We ran DFT-PBEsol on SrAgSeF (100) [No. 129] (thickness t = 4.2 Å) (remark: doubtful: it includes the strain energy of another functional's geometry) and found that its specific surface energy is 0.6 J/m^2.

When ordered In$_{0.75}$Ga$_{0.25}$Te (100) [No. 121] (thickness t = 8.3 Å) is calculated with DFT-PBE (remark: doubtful: it includes the strain energy of another functional's geometry), the specific surface energy is 0.1 J/m^2.

When a 2D slab of 2H-tin disulfide (4-layer) is calculated with r2SCAN+rVV10, the conduction band minimum below the vacuum level is 5.2 eV. As measured, SnS2 (P-3m1) has an electron affinity of 4.16 eV (single crystal, 300 K, slight surface contamination, possible band bending, XPS and IPES).

We ran DFT-PBEsol on the (11-20) surface of HfZrN2 [P-6m2] (6.3 Å film) and found that its work function φ is 3.9 eV.

When WMoGeSi$_{3}$ [No. 38] is calculated with DFT-PBE, the formation enthalpy is -0.3 eV per atom.

We ran DFT-PBE on Pt3ZnS5O [Amm2] and found that its formation enthalpy is -0.4 eV per atom.

When the (110) surface of B2 NiMn [Pm-3m] (6.2 Å film) is calculated with vdW-DF-cx, the calculated VBM–CBM gap is 0.0 eV. Experimentally, bulk NiMn (L1_0, P4/mmm) has a band gap of 0 eV (a metal, no gap).

When ordered Al$_{0.5}$Ga$_{0.5}$P [No. 115] is calculated with DFT-PBE, the atomic volume is 21 Å^3/atom.

When Nb$_{2}$C (diniobium carbide) [No. 164] is calculated with PET-OMat-S (machine-learned potential), the formation enthalpy is -0.5 eV per atom. In experiments on Nb2C (Co2N type), the formation enthalpy is -44.5 kcal/mol (298 K).

We ran DFT-PBE on Cs$_{2}$ZnCdCl$_{3}$Br$_{3}$ [No. 156] and found that its atomic volume is 34 Å^3/atom.

When a neutral H interstitial in NiBrI [R3m] (24-atom cell) is calculated with PBE+D3(BJ), the total magnetization of the cell is 0.996 Bohr magnetons and the max. atomic spin moment m$_{s}$ is 1.259 Bohr magnetons.

When Zr$_{2}$Ta$_{3}$ (0001) [No. 166] (thickness t = 9.8 Å) is calculated with DFT-PBEsol, the specific surface energy is 2.0 J/m^2.

We ran DFT-PBEsol on the (11-20) surface of InGaNSb [R3m] (5.8 Å film) and found that its average nearest-neighbour interatomic distance is 2.134 Å, its film thickness t from the outermost nuclear positions is 4.884 Å and its minimum distance between any two atoms is 1.852 Å.

When a neutral missing Hf atom (site 1 of 2) in Hf$_{3}$SnS$_{8}$ [No. 164] (36-atom supercell, referenced to the pure elements) is calculated with MACE-MPA-0 (machine-learned potential) (remark: doubtful: it includes the strain energy of another functional's geometry), the formation enthalpy is 6.6 eV.

We ran PET-MAD-S 1.6 (machine-learned potential) on MgCd2SeTe2 [P3m1] and found that its bulk modulus B is 40 GPa.

We ran DFT-PBEsol on a neutral B vacancy in calcite-type GaBO3 [R-3c] (40-atom cell) and found that its total magnetization of the cell is 3 Bohr magnetons and its max. atomic spin moment m$_{s}$ is 0.704 Bohr magnetons.